Task: estimate the MACE-MPA-0 (machine-learned potential) result for Sn₂Sb₂Se₅ in Cm, no. 8.
Answer: formation energy -0.31 eV/atom
In experiments on Sn2Sb2Se5 (phase not stated), the formation enthalpy is -338.6 kJ/mol (298 K, EMF).

Task: estimate the GGA-PBEsol result for W₂IrNi in Pmm2, no. 25.
Answer: lowest optical phonon at the zone centre (negative if imaginary) 94.50 cm⁻¹

Q: What does AM05 give for W₃NbSi₈ in P4/mmm, no. 123?
A: The theoretical band gap is 0.00 eV.

Task: estimate the GGA-PBEsol result for YNbO4 in P2/c.
Answer: mean electron effective mass 1.83 m_e